DFT results

At the DFT (PBEsol) level, AsFeTi (P6̄2m, No. 189) shows a D(E) averaged from about 0.2 eV below to about 0.2 eV above EF of 0.836 states/eV per atom, a Hill shear modulus of 104.6 GPa, a Hill-averaged Young's modulus of 268.4 GPa, a C11 of 341.7 GPa, a C12 of 127.2 GPa and a C13 of 146.7 GPa.
At the rVV10 level, 1T-PtSe₂ (P3̄m1, No. 164) (+3.38% shear strain between [1-100] and [11-20]) shows a D(E) averaged from about 0.2 eV below to about 0.2 eV above EF of 0.274 states/eV per atom, a Fermi-surface average of vF of 4.065 10⁵ m/s, a total energy per atom referenced to zero strain of 4.211 meV/atom and a σ_shear of 1.829 GPa.
According to DFT (LDA), RhNi7 (Fm-3m) (-0.8% biaxial strain in the (001) plane) has a D(E) averaged from about 0.2 eV below to about 0.2 eV above EF of 1.761 states/eV per atom, a spin polarization near the Fermi level of -50.71 %, a largest single-site spin moment (m_max) of 0.750 Bohr magnetons, a magneto-crystalline anisotropy energy per atom (positive values indicate an easy axis) of -0.008 meV/atom, an E_MCA/V (easy axis positive) of -0.128 MJ/m³ and an orbital magnetic moment μL of the most magnetic species of 0.043 Bohr magnetons.
According to BLYP, AlMoN₄Ru₂ (P3m1, No. 156) has a D(E) averaged from about 0.2 eV below to about 0.2 eV above EF of 0.464 states/eV per atom.
At the hybrid DFT (HSE06) level, AgCu₂Rh (Pmm2, No. 25) shows a D(E) averaged from about 0.2 eV below to about 0.2 eV above EF of 0.405 states/eV per atom.
At the DFT (r2SCAN) level, half-Heusler MgCuSb (F-43m) (-1.5% biaxial strain in the (001) plane) shows a D(E) averaged from about 0.2 eV below to about 0.2 eV above EF of 0.102 states/eV per atom, a total energy per atom referenced to zero strain of 3.583 meV/atom and a mean in-plane normal stress in the tension-positive convention of -1.994 GPa.
At the WC level, Hf₂Sn (I4/mmm, No. 139) (+3% biaxial strain in the (001) plane, other dimensions held) (remark: doubtful: the average over energy may be far from the value at the Fermi level itself, and can even change the other way) shows a D(E) averaged from about 0.2 eV below to about 0.2 eV above EF of 0.536 states/eV per atom.
According to optPBE-vdW, Au₂Ba₃P₄ (C2/m, No. 12) (remark: doubtful) has a D(E) averaged from about 0.2 eV below to about 0.2 eV above EF of 0.349 states/eV per atom.
At the hybrid DFT (HSE06) level, Ag₂Co₅Ir (Amm2, No. 38) (+0.5% uniaxial strain along [001]) (remark: doubtful: the run may have ended in a false, metastable or unconverged electronic or spin state) shows a D(E) averaged from about 0.2 eV below to about 0.2 eV above EF of 0.318 states/eV per atom, a spin polarization near the Fermi level of -43.32 % and a largest single-site spin moment (m_max) of 2.256 Bohr magnetons.
At the r2SCAN+rVV10 level, TiMn2S6 (C2/m) (at 4 GPa) shows a D(E) averaged from about 0.2 eV below to about 0.2 eV above EF of 0.096 states/eV per atom, a spin polarization near the Fermi level of -1.07 % and a largest single-site spin moment (m_max) of 3.043 Bohr magnetons.
According to r2SCAN+SOC, Cd₃Ir₂Sc₃ (P6̄2m, No. 189) has a D(E) averaged from about 0.2 eV below to about 0.2 eV above EF of 0.592 states/eV per atom.
According to DFT (LDA), Cu₂SnZr (P6₃/mmc, No. 194) (-3.6% biaxial strain in the (0001) plane) has a D(E) averaged from about 0.2 eV below to about 0.2 eV above EF of 0.184 states/eV per atom.